DFT results

Q: What does DFT-r2SCAN give for the (001) surface of testibiopalladite (PdSbTe) (13.3 Å thick) (remark: doubtful: it includes the strain energy of another functional's geometry)?
A: The specific surface energy is 0.45 J/m².

Q: What does PW91+SOC give for a (101)-cut slab of dihafnium silicide (Hf2Si) (~10 Å thick)?
A: The mean density of states in a window of roughly ±0.2 eV centred on EF is 0.656 states/eV per atom.

Q: What does DFT-r2SCAN give for the (110) surface of silicon dioxide (SiO2) (space group I-4) (18.8 Å thick)?
A: The conduction band minimum below the vacuum level is 4.09 eV.
As measured, SiO2 (phase not stated) has an electron affinity of 0.9 eV.

Q: What does r2SCAN+D3(BJ) give for a (10-10)-oriented ScInN2 surface (space group R-3m) (4.7 Å thick)?
A: The specific surface energy is 2.90 J/m².

Task: estimate the DFT-PBE result for a (010)-oriented AuCuIn8 surface (space group C222) (18.3 Å thick) (remark: doubtful).
Answer: mean density of states in a window of roughly ±0.2 eV centred on EF 0.403 states/eV per atom

Q: What does PET-OMAD-S (machine-learned potential) give for tantalum disilicide (TaSi2) (space group I4/mmm)?
A: The formation enthalpy is -0.49 eV atom⁻¹.
Measurements on TaSi2 (hexagonal, P6222) find a formation enthalpy of -28.5 kcal/mol, or -0.412 eV/atom (298 K).

Task: estimate the DFT-PBEsol result for Pb4Hf3ZrO12 (space group I4mm).
Answer: directionally averaged hole effective mass (harmonic mean) 0.551 m_e

Task: estimate the GFN1-xTB (tight binding) result for GaAl5As6 (space group Pmm2).
Answer: volume per atom 22.1 A^3/atom

Task: estimate the DFT-PBE result for a (110)-oriented HfTaC2 surface (space group P4/mmm) (9.0 Å thick) (remark: doubtful: it includes the strain energy of another functional's geometry).
Answer: specific surface energy 1.49 J/m²

Q: What does DFT-PBEsol give for a (11-20)-oriented RbLaS2 surface (space group R-3m) (8.5 Å thick)?
A: The ionization potential is 4.35 eV.

Task: estimate the r2SCAN+D3(BJ) result for Br incorporated on the Se sublattice (Br(Se)) (site 2 of 2) in WSSe (space group P-6m2) (substituted fraction x = 1/16).
Answer: lattice parameter a 3.225 Å, c-axis lattice parameter 25.66 Å, ⟨d⟩ from the doped site to its 3 NNs 2.633 Å and relative change in volume per atom 0.283 %

Task: estimate the DFT-PBEsol result for B substituting for C (site 2 of 6) in SiC (space group Pm) (1 in 12).
Answer: mean density of states in a window of roughly ±0.4 eV centred on EF 0.053 states/eV per atom